{"formula": "rhombohedral CsScSe2", "sg": "R3m", "xc": "N12", "computed energy band gap [eV]": 1.33}
{"formula": "trigonal Mo2NiRu3", "sg": "P3m1", "case": "shear strain of +0.75% between the [11-20] and [1-100] directions", "xc": "HSE06", "computed energy band gap [eV]": 0.00}
{"formula": "tetragonal Cl4FeLi", "sg": "I-4", "xc": "PBEsol", "computed energy band gap [eV]": 1.21}
{"formula": "hexagonal Ag4Ga2ScZr", "sg": "P-6m2", "case": "same cell size and shape as ScZrPd4Ga2", "xc": "HSEsol", "computed energy band gap [eV]": 0.00}
{"formula": "CoNi2Cu", "sg": "R-3m", "xc": "r2SCAN", "computed energy band gap [eV]": 0.00}
{"formula": "monoclinic ClTeV", "sg": "C2/m", "xc": "PBEsol+DMFT", "computed energy band gap [eV]": 0.00}
{"formula": "orthorhombic CdMg2Te3", "sg": "Cmc21", "xc": "DD-r2SCANH", "computed energy band gap [eV]": 3.34}
{"formula": "HfRuAl2", "sg": "F-43m", "case": "on the lattice of TiRuAl2", "xc": "HSE06", "computed energy band gap [eV]": 0.75}
{"formula": "cubic Hf3OTa", "sg": "Pm-3m", "case": "uniaxial strain ε = +4.5% along [110]", "xc": "HSE06", "computed energy band gap [eV]": 0.00}
{"formula": "tetragonal ordered In0.25Ga0.25Al0.5N", "sg": "P-42m", "xc": "SOGGA11-X", "computed energy band gap [eV]": 5.06}
{"formula": "orthorhombic ordered CsCuClI0.5Br0.5", "sg": "Amm2", "case": "uniaxial strain ε = +4.5% along [001]", "xc": "HSE06", "computed energy band gap [eV]": 3.23}
{"formula": "tetragonal BaPtZr", "sg": "P4/nmm", "xc": "PBEsol", "computed energy band gap [eV]": 0.00}
{"formula": "orthorhombic Al4NP3", "sg": "Amm2", "xc": "HSE03", "computed energy band gap [eV]": 0.28}
{"formula": "tetragonal PdV4Zn", "sg": "P4/mmm", "xc": "PBEsol+DMFT", "computed energy band gap [eV]": 0.00}
{"formula": "rhombohedral Cd7S2Se2Te3", "sg": "R3m", "xc": "PBEsol", "computed energy band gap [eV]": 0.00}
{"formula": "FeGeO3", "sg": "Pmma", "case": "on the lattice of CuGeO3", "xc": "HSE06", "remark": "doubtful", "computed energy band gap [eV]": 1.14}
{"formula": "tetragonal PdPtTi2", "sg": "P4/mmm", "xc": "PBEsol", "computed energy band gap [eV]": 0.00}
{"formula": "ZrPdSn", "sg": "F-43m", "case": "+1% biaxial strain in the (111) plane", "xc": "GW (G0W0 from PBEsol)", "computed energy band gap [eV]": 0.59}
{"formula": "Sc4YAl3N8", "sg": "R3m", "xc": "r2SCAN+D3(BJ)", "computed energy band gap [eV]": 0.62}
{"formula": "CrB", "sg": "Cmcm", "case": "+1.5% shear strain between [001] and [010]", "xc": "SCAN", "computed energy band gap [eV]": 0.00, "experiment": "unstrained CrB (orthorhombic, Bf type, Cmcm): band gap = 0 eV (metallic, no gap)"}
{"formula": "trigonal ordered SnZn2Se0.5Te2.5", "sg": "P3m1", "xc": "LDA", "computed energy band gap [eV]": 0.00}
{"formula": "monoclinic ordered MgS0.4Se0.2Te0.4", "sg": "Cm", "xc": "v2-sregTM", "computed energy band gap [eV]": 2.32}
{"formula": "orthorhombic F4LaLu3Se4", "sg": "Imm2", "xc": "r2SCAN", "computed energy band gap [eV]": 2.84}
{"formula": "triclinic CoMoPtTa", "sg": "P-1", "xc": "r2SCAN", "computed energy band gap [eV]": 0.00}
{"formula": "tetragonal Cs2Se4TlV", "sg": "I-42m", "case": "external pressure of 2 GPa", "xc": "evGW0@PBEsol", "computed energy band gap [eV]": 3.12}
{"formula": "hexagonal Co3Ga2Sr", "sg": "P6/mmm", "case": "same cell size and shape as SrIr3Ga2", "xc": "HSE06", "computed energy band gap [eV]": 0.00}
{"formula": "wurtzite CdSe", "xc": "HSE06", "computed energy band gap [eV]": 1.56, "experiment": "band gap = 1.74 eV (300 K)"}
{"formula": "monoclinic GeLi2S2Se2Sr", "sg": "C2", "case": "ε_biax = +2% in the (001) plane, all other strains zero", "xc": "MS0", "computed energy band gap [eV]": 2.30}
{"formula": "trigonal LiMgNaSe2", "sg": "P3m1", "case": "same cell size and shape as NaLiMgS2", "xc": "TASK", "computed energy band gap [eV]": 4.68}
{"formula": "rhombohedral AsCO3", "sg": "R-3m", "xc": "r2SCAN+D3(BJ)", "computed energy band gap [eV]": 1.59}
{"formula": "trigonal GeSiSn", "sg": "P3m1", "case": "(0001) biaxial strain, ε = -1%", "xc": "HSE06", "remark": "doubtful", "computed energy band gap [eV]": 0.22}
{"formula": "baddeleyite-type NOTa", "xc": "HSE06", "computed energy band gap [eV]": 3.14, "experiment": "band gap = 2.5 eV"}